When hexagonal Mg-Al compound Mg4Al5 in #194 is calculated with r2SCAN, the interband ε2 (3 eV) is 11 and the interband ε2 (5 eV) is 1.7.